According to DFT-PBE, Ti2CSi (Pmm2) has a calculated bandgap of 0.00 eV. According to DFT-r2SCAN, WO3 (Cmcm) (+1.5% shear strain between [001] and [100]) has an effective mass of electrons of 0.38 m_0. In the lab, unstrained WO3 (P21/c) shows an electron mass of 0.9 m_e (298 K, approximate value). According to DFT-PBEsol, Mg2SnSiO6 (R3) has an E_f of -2.50 eV atom⁻¹. At the revTPSS level, TlAlZr2O6 (Amm2) shows a calculated bandgap of 2.85 eV. At the DFT-r2SCAN level, ThSi (P63/mmc) (+3% uniaxial strain along [0001]) shows an average DOS within approximately ±0.2 eV of the Fermi level of 0.167 states/eV per atom, a mean magnitude of the group velocity on the Fermi surface of 3.383 10⁵ m/s, a strain energy per atom of 15.75 meV per atom and a stress along the uniaxial loading direction (positive for tension) of 4.771 GPa. At the PET-OMAD-S (machine-learned potential) level, YSc2In3N6 (C2/m) (uniaxial ε_[010] = +1.6%, ε⊥ = 0) shows a strain energy per atom of 3.017 meV per atom and a stress along the uniaxial loading direction (positive for tension) of 4.609 GPa. According to DFT-PBE, ZnHgSeTe (P3m1) has a D_calc of 6.525 g/cm3, an average nearest-neighbor distance of 2.646 Å, a unit cell dimension a of 4.367 Å, a c lattice constant of 7.281 Å and a mean distance between the zinc site and the 4 closest atoms of 2.628 Å. At the MACE-MPA-0 (machine-learned potential) level, TaPtSi (F-43m) shows a Voigt–Reuss–Hill shear modulus of 18.28 GPa, an E_Hill of 53.53 GPa, an elastic tensor component C11 of 294.8 GPa, an elastic tensor component C12 of 226.0 GPa, an elastic tensor component C44 of 11.63 GPa and a polycrystalline Poisson's ratio ν (Hill average) of 0.464. According to DFT-PBEsol, magnesium hafnate (R3c) has an E_f of -3.21 eV atom⁻¹. At the DFT-PBEsol level, ordered Ge0.25Si0.75C (P3m1) (under uniaxial strain of +1.5% in the [0001] direction) shows an average volume per atom of 10.8 Å³/atom. At the DFT-HSE06 level, CuAu-I ordered In0.5Ga0.5As (P-4m2) (at 4.5 GPa) shows a calculated bandgap of 1.14 eV. In experiments on In0.5Ga0.5As (alloy), the band gap is 0.8 eV (polycrystal, 100 K, direct, n = 5e16 to 2.5e18 cm-3, photoconductivity). According to rSCAN, scandium orthotantalate (P-4m2) (lattice fixed to that of LuTaO4) has a calculated bandgap of 3.04 eV.